- ordered In$_{0.8}$Al$_{0.2}$As (100) in I-4, slab thickness = 19.0 Å: r2SCAN+rVV10 ionization potential 4.91 eV
- HgFr$_{2}$F$_{2}$Cl$_{2}$ (100) in I4/mmm, slab thickness = 7.4 Å: PBEsol ionization potential 5.21 eV
- HfSTe in P3m1, sheet, 2 layers: HSE06+D3(BJ) ionization potential 4.95 eV
- HgK$_{2}$Cs$_{2}$Sb$_{2}$ (11-20) in R-3m, slab thickness = 6.1 Å: PBEsol ionization potential 2.40 eV
- HgZn2S3 in Fdd2, (010) surface, 17.6 Å film: HSE06 ionization potential 6.54 eV
- ordered CdS$_{0.2}$Te$_{0.8}$ (010) in Cm, slab thickness = 6.8 Å: PBEsol ionization potential 5.35 eV
- InSb$_{3}$S$_{2}$Te$_{4}$ in P1, 2D form, 2-layer slab: HISS ionization potential 5.82 eV
- Zn$_{2}$CdSTe$_{2}$ (100) in I-4m2, slab thickness = 4.2 Å: PBEsol ionization potential 5.05 eV
- CaZnAs in C2/m, (110) surface, 11.6 Å film: r2SCAN ionization potential 3.24 eV
- ordered GaTe$_{0.5}$Se$_{0.5}$ in C2/m, 2D form, 3-layer slab: HSE06+D3(BJ) ionization potential 5.43 eV
- Cs2ThCl6 in Fm-3m, (111) surface, 18.5 Å film: PBEsol ionization potential 7.07 eV
- FeSbSe in P21/c, (010) surface, 12.1 Å film: HSE06 ionization potential 4.83 eV